First-principles data

## tetragonal CaAg2GeSi [No. 107], neutral Si on the Ge site (SiGe), 25 atoms per supercell
DFT-HSE06 results
density of electronic states g(E) within roughly 0.4 eV on either side of the Fermi level: 0.265 states/eV per atom

## InGaAlAsSb2 [P1]
DFT-HSE06 results
strong-absorption onset (α = 10 μm⁻¹): 2.074 eV
R(589 nm): 39.13 %
n(589 nm): 4.275
k at 589 nm: 0.518
n(193 nm): 1.122
k at 193 nm: 2.549